Simulation summary

Ag2MnPbTe4 (I-42m), using the Ag2HgPbTe4 cell parameters; r²SCAN; minimum optical phonon frequency ω_min at the Γ point (imaginary modes negative) 35.64 cm-1
SnTi2O (Cmmm); r²SCAN; average volume per atom 15.7 Å^3/atom
NbRuCu (I4mm); r2SCAN-L; enthalpy of formation -0.11 eV/atom
Ca2CdO3 (Immm); r²SCAN; average volume per atom 14.3 Å^3/atom
Sr3As2 (P-3m1); PBEsol; minimum optical phonon frequency ω_min at the Γ point (imaginary modes negative) 89.61 cm-1
chalcopyrite Ga2AsP; PBEsol; enthalpy of formation -0.36 eV/atom
Ni4In5Sn3 (P-43m); MACE-MPA-0 (machine-learned potential); average volume per atom 20.2 Å^3/atom
CuAgHgSnS4 (I-4), biaxially strained by +2.25% in the (001) plane; PBEsol (remark: without LO-TO splitting); maximum zone-center phonon frequency (no LO-TO splitting) 320 cm-1